Computed values

hybrid DFT (HSE06) gives fluorine incorporated in place of oxygen in an amorphous In-Ga-O network (In-to-Ga ratio of 1 to 5) (site-averaged, EF at the CBM, relative to ½F2 and ½O2) (remark: a learned potential made the glass; not checked against measurements; some of its traps are shallow in r2SCAN, and may ionise in a larger cell) a formation energy (charge -1) of 0.67 eV.
rev-vdW-DF2 predicts that the Si-terminated HfSi(210) slab with HfCl2 adsorbed (bulk axes b < c < a) (remark: this method missed its lab check) has a formation energy (against Hf(s), HCl(g) and H2(g)) of -4.09 eV.
optB88-vdW//rev-vdW-DF2 gives CH2C(O)CC(CH)O adsorbed on Ir(211) (remark: the same calculation in rev-vdW-DF2 missed its lab check) a formation energy (against CH4(g), H2O(g) and H2(g)) of 5.03 eV.
HISS predicts that O-site vacancy in the amorphous phase of Ga2O3 (mean over sites, EF = Ec, versus ½O2) (remark: a learned potential made the glass; not checked against measurements) has a formation energy (charge +2) of 6.17 eV and a formation energy (charge 0) of 4.30 eV.
DFT (r2SCAN) predicts that interstitial O in amorphous In-Ga-Zn oxide (In:Ga:Zn = 1:1:2) (at a site where it rests at charge 0 as a peroxide ion, with O bonded to Zn at 1.98 Å, In at 2.30 Å, In at 2.33 Å, and O bonded to Zn at 2.05 Å, Zn at 2.30 Å, Fermi level at the conduction band minimum, against ½O2) (remark: a learned potential made the glass; not checked against measurements, and a related check on crystals missed; one site in one model) has a formation energy (charge -2) of -1.50 eV.
r²SCAN+rVV10//rev-vdW-DF2 predicts that SiI2N(CH3)2/t-MoSi2(112) (Si-terminated) (remark: the same calculation in rev-vdW-DF2 missed its lab check) has a formation energy (against CH4(g), NH3(g), SiH4(g), HI(g) and H2(g)) of -1.84 eV.
rev-vdW-DF2 gives NH adsorbed on Mo/N-terminated β-Mo2N(001) (remark: this method missed its lab check) a formation energy (against NH3(g) and H2(g)) of -0.87 eV.
HISS predicts that interstitial F in amorphous Ga-Zn oxide (Ga:Zn = 1:5) (at a site where it rests at charge -1 as a fluoride ion, with F bonded to Zn at 2.01 Å, Zn at 2.09 Å, Zn at 2.14 Å, Fermi level at the conduction band minimum, against ½F2) (remark: a learned potential made the glass; not checked against measurements; one site in one model) has a formation energy (charge -1) of -4.01 eV.
hybrid DFT (HSE06) predicts that interstitial C near the interface of SiO2 on 4H-SiC(11-20) (0.9 Å into the amorphous SiO2 from interface 1, bonded to 1 C + 2 Si at charge +2, bonded to 1 C + 2 Si at charge -2, Fermi level at the VBM of 4H-SiC, against graphite) (remark: one site in one model; its depth differs with its charge; not checked against measurements) has a formation energy (charge +2) of 3.15 eV.
optB88-vdW//rev-vdW-DF2 predicts that Al(CH3)Cl(ads) on NiAl(110) with Al/Ni termination (remark: the same calculation in rev-vdW-DF2 missed its lab check) has a formation energy (against Al(s), CH4(g), HCl(g) and H2(g)) of -1.92 eV.
r²SCAN+rVV10//rev-vdW-DF2 gives the adsorption system SiOC(CH3)(CHC(CH3)(O)) on molybdenum (321) (remark: the same calculation in rev-vdW-DF2 missed its lab check) a formation energy (against CH4(g), H2O(g), SiH4(g) and H2(g)) of 1.08 eV.
RPBE//rev-vdW-DF2 predicts that SiFI2 on the Si-terminated (110) surface of Mo3Si (remark: the same calculation in rev-vdW-DF2 missed its lab check) has a formation energy (against HF(g), SiH4(g), HI(g) and H2(g)) of -3.27 eV.
r²SCAN+rVV10//rev-vdW-DF2 predicts that Si adatom on Ru(0001) (remark: the same calculation in rev-vdW-DF2 missed its lab check) has a formation energy (against SiH4(g) and H2(g)) of -1.30 eV.
hybrid DFT (HSE06) predicts that Cl interstitial defect in amorphous InGaZnO4 (at a site where it relaxes in charge state -1 to a chloride ion with Cl–Zn bond lengths of 2.48, 2.55 and 2.57 Å, Fermi level at the CBM, relative to ½Cl2) (remark: a learned potential made the glass; not checked against measurements; one site in one model) has a formation energy (charge -1) of -0.37 eV.
optB88-vdW//rev-vdW-DF2 predicts that CH adsorbed on Al-terminated γ-TiAl(110) (remark: the same calculation in rev-vdW-DF2 missed its lab check) has a formation energy (against CH4(g) and H2(g)) of 0.67 eV.
DD-PBE0 gives a hole-induced peroxide defect (self-trapped holes, net charge +2) in amorphous In-Ga-Zn oxide of atomic ratio In:Ga:Zn = 1:4:1 (on atoms within a few Å of an O site at the top of the valence band, originally bonded to Ga at 1.82 Å, Zn at 2.00 Å, In at 2.12 Å, Fermi level at the conduction band minimum, against the perfect film) (remark: a learned potential made the glass; not checked against measurements, and a related check on crystals missed; one site in one model) a formation energy (charge +2) of 5.63 eV.
hybrid DFT (HSE06) predicts that O at an interstitial site in amorphous In-Ga-Zn oxide (In:Ga:Zn = 3:1:2 at. ratio) (at a site where it rests at charge 0 as a peroxide ion, with O bonded to Ga at 1.95 Å, Zn at 2.38 Å, and O bonded to Zn at 1.98 Å, In at 2.40 Å, In at 2.50 Å, Fermi level at the conduction band minimum, against ½O2) (remark: a learned potential made the glass; not checked against measurements, and a related check on crystals missed; a single hole may be bound too weakly; one site in one model; includes a lasting rearrangement of the glass) has a formation energy (charge -1) of 0.33 eV.
RPBE//rev-vdW-DF2 predicts that Ni(CH2CCH2)Cp adsorbed on Ni-terminated δ-Ni2Si(100) (axes b < a < c) (remark: the same calculation in rev-vdW-DF2 missed its lab check) has a formation energy (against Ni(s), CH4(g) and H2(g)) of 10.02 eV.
rev-vdW-DF2 predicts that CH2* on Pt(111) (remark: this method missed its lab check) has a formation energy (against CH4(g) and H2(g)) of 0.74 eV.
HISS predicts that the Cl_O defect in a-In-Ga-Zn-O with a cation ratio of In:Ga:Zn = 5:1:6 (EF at CBM, vs. ½Cl2 and ½O2, original O-site coordination: 1 Ga (1.87 Å) + 3 Zn (2.02, 2.10, 2.14 Å)) (remark: a learned potential made the glass; not checked against measurements; one site in one model; may include the glass's own relaxation) has a formation energy (charge +1) of 1.45 eV and a formation energy (charge -1) of 2.84 eV.
optB88-vdW//rev-vdW-DF2 predicts that SiBr2CH3 adsorbed on Si-terminated C54-TiSi2(111) (remark: the same calculation in rev-vdW-DF2 missed its lab check) has a formation energy (against CH4(g), SiH4(g), HBr(g) and H2(g)) of -2.35 eV.
DD-PBE0 gives interstitial O in amorphous In-Zn-O with an In/Zn atomic ratio of 1/1 (mean over sites, EF = Ec, versus ½O2) (remark: a learned potential made the glass; not checked against measurements, and a related check on crystals missed) a formation energy (charge 0) of 0.82 eV and a formation energy (charge -2) of -0.89 eV.
r²SCAN+rVV10//rev-vdW-DF2 gives SiH2N(C(CH3)(NCH3))(CH3) adsorbed on Co/Si-terminated CoSi(100) (remark: the same calculation in rev-vdW-DF2 missed its lab check; the slab's lower magnetic state isn't used) a formation energy (against CH4(g), NH3(g), SiH4(g) and H2(g)) of 1.96 eV.
HSE06 (relaxed in HSE06) predicts that nitrogen incorporated in place of oxygen in an amorphous In-Zn-O network (In-to-Zn ratio of 1 to 2) (O site originally coordinated by two Zn (2.02, 2.04 Å) and two In (2.09, 2.16 Å), Fermi level at the CBM, relative to ½N2 and ½O2) (remark: a learned potential made the glass; not checked against measurements, and a related check on crystals missed; one site in one model) has a formation energy (charge +1) of 5.22 eV, a formation energy (charge 0) of 4.86 eV and a formation energy (charge -1) of 4.32 eV.
optB88-vdW//rev-vdW-DF2 gives SiCl2N(CH3)2 on the Si-terminated PtSi(011) surface (axes b < a < c) (remark: the same calculation in rev-vdW-DF2 missed its lab check) a formation energy (against CH4(g), NH3(g), SiH4(g), HCl(g) and H2(g)) of -2.04 eV.
RPBE predicts that the surface vacancy on fcc Rh(331) (bulk-truncated surface, enlarged supercell with 180 sites) (remark: not checked against measurements) has a formation energy (against the bulk) of 0.50 eV.
DFT (r2SCAN) gives F on O's site in amorphous In-Ga-Zn oxide (In:Ga:Zn = 1:3:6) (at an O site originally bonded to Ga at 1.82 Å, Ga at 1.83 Å, Zn at 1.98 Å, Fermi level at the conduction band minimum, against ½F2 and ½O2) (remark: a learned potential made the glass; not checked against measurements; one site in one model) a formation energy (charge +1) of -0.21 eV.
r²SCAN+rVV10//rev-vdW-DF2 predicts that cyclo[CH2CH2CH2CH2CH2CH] adsorbed on Co(0001) (remark: the same calculation in rev-vdW-DF2 missed its lab check) has a formation energy (against CH4(g) and H2(g)) of 4.47 eV.
optB88-vdW//rev-vdW-DF2 gives CH3C(CH)CH* on W(110) (remark: the same calculation in rev-vdW-DF2 missed its lab check) a formation energy (against CH4(g) and H2(g)) of 1.97 eV.
optB88-vdW//rev-vdW-DF2 predicts that AlHCp adsorbed on Al/Sc-terminated Al3Sc(111) (remark: the same calculation in rev-vdW-DF2 missed its lab check) has a formation energy (against Al(s), CH4(g) and H2(g)) of 4.57 eV.
HISS predicts that O at an interstitial site in amorphous In-Ga-Zn oxide (In:Ga:Zn = 2:1:2 at. ratio) (at a site where it rests at charge 0 as a peroxide ion, with O bonded to Ga at 1.93 Å, In at 2.32 Å, In at 2.50 Å, and O bonded to Ga at 1.99 Å, Zn at 2.05 Å, Fermi level at the conduction band minimum, against ½O2) (remark: a learned potential made the glass; not checked against measurements, and a related check on crystals missed; one site in one model; includes a lasting rearrangement of the glass) has a formation energy (charge -2) of -1.37 eV.
optB88-vdW//rev-vdW-DF2 gives CH3CH(CH3)NCHCO adsorbed on Ni(111) (remark: the same calculation in rev-vdW-DF2 missed its lab check) a formation energy (against CH4(g), NH3(g), H2O(g) and H2(g)) of 4.29 eV.